DFT results

Compound	Symmetry	Theory	Remark	Total magnetic moment per atom [μB/atom]
MoTa₂SnSe₃S₃	P6₃, no. 173	r2SCAN	-	0.00
PbRaO₃	Pm3̄m, no. 221	r2SCAN	-	0.00
Si₂₈B₄C₃₁	P4̄3m, no. 215	r2SCAN	-	0.00
HfCd₃Na₂O₆	Fddd, no. 70	HSE06	-	0.00
TlAg3S2	P-3m1	r2SCAN	-	0.00
TiHgCu₂S₄	P4̄2m, no. 111	r2SCAN	-	0.00
SnZn₂BeP₂Te₂	P4̄m2, no. 115	r2SCAN+rVV10	-	0.00
rock-salt lanthanum phosphide	-	r2SCAN	-	0.00
In2Ga2TeSe3Cl4	P1	HSE06	-	0.00
ClF3	Pnma	r2SCAN+rVV10	-	0.00
lead carbonate	R32, no. 155	rev-vdW-DF2	-	0.00
NbDy₂NaO₆	P2₁/c, no. 14	r2SCAN+rVV10	4f moments left out	0.00
Co₃Ge₂	Pnma, no. 62	r2SCAN	-	0.00
ordered GeTe₀.₈Se₀.₂	R3m, no. 160	r2SCAN+rVV10	-	0.00
Li₄SiSb₃	Im3̄m, no. 229	r2SCAN	-	0.00
Ga₅Mo	I4/mcm, no. 140	r2SCAN	-	0.00